LiSi₂B in P4₂/nmc, #137 by GGA-PBEsol => theoretical density 2.41 g/cm^3, energy above the convex hull of competing phases -12 meV per atom
Nb₂N₃ in Pnma, #62 by r²SCAN => theoretical density 7.57 g/cm^3, energy above the convex hull of competing phases 13 meV per atom, crystal binding energy relative to isolated atoms 6.57 eV atom⁻¹, DOS at E_F 0.24 per eV per atom
Sn2VO3(BO3) in P-1 by r2SCAN+rVV10 => theoretical density 5.56 g/cm^3, energy above the convex hull of competing phases 24 meV per atom, crystal binding energy relative to isolated atoms 5.72 eV atom⁻¹
Ti₄LaSb₁₂ in Im3̄, #204 by r²SCAN => theoretical density 6.35 g/cm^3, energy above the convex hull of competing phases 202 meV per atom, crystal binding energy relative to isolated atoms 3.41 eV atom⁻¹, DOS at E_F 0.72 per eV per atom